Computed values

Formula  System  Functional  Remark  Result
a free-standing (111) film of 4 cation layers cut from non-polar orthorhombic (Pbcn) HfO2  indexed on a 4.9 × 5.7 × 5.2 Å cell, bare  one-shot HSE06 on r²SCAN+rVV10 orbitals and geometries  not checked against measurements; it may have no barrier to the lower form; only metastable; the k-mesh can miss a band edge  electron affinity (from the bulk band edge, mean of both faces) 2.00 eV
a free-standing (101) film of 8 cation layers cut from polar orthorhombic (Pca21) ZrO2  polar axis c, with 1 × (O replaced by N on the positive face and O replaced by F on the negative face) per 37 Å² cell  HSE06 on r²SCAN+rVV10 geometries  not checked against measurements; the k-mesh can miss a band edge  electron affinity (from the bulk band edge, polarization's positive face) 1.71 eV; electron affinity (from the bulk band edge, polarization's negative face) 2.61 eV